First-principles data

1. magnesium oxide, Na in an interstitial position, q = +1: r2SCAN meta-GGA distance between Na and its 4 nearest O neighbours 1.96 Å, radial force constant k_r between Na and each of its 4 nearest O neighbours 12.0 eV/Å², distance between Na and its 4 nearest Mg neighbours 2.16 Å, radial force constant k_r between Na and each of its 4 nearest Mg neighbours 5.8 eV/Å²